Formula	System	Method	Remark	Result
initially clean TiN(100) surface with O added to a coverage of 22.4 × 10¹⁴ cm⁻²	recoil ejection of Ti from the surface, Ti sitting 2.15 Å below the top atom, 5-fold coordinated to substrate O, kicked straight out along the normal, lateral cell area 0.71 nm², 0 K	r²SCAN+rVV10 on r²SCAN geometries	not checked against measurements; the free atom's calculated spin isn't the real one's	unrelaxed removal energy of neutral Ti (all atoms fixed) 14.82 eV
Si(100)(2×1) with H–Si–Si–H dimers after replacement of H by Br to a coverage of 6.8 × 10¹⁴ atoms/cm²	recoil ejection of SiBr from the surface, surface-normal impulse toward the vacuum on all of SiBr, linked to the slab by 3 Si–Si bonds, its Si located 2.10 Å below the uppermost atom, 1.18 nm² cell at 0 K	r²SCAN	this method missed its lab check on differences between elements' cohesive energies	energy to remove a neutral SiBr fragment to infinity without any relaxation 6.16 eV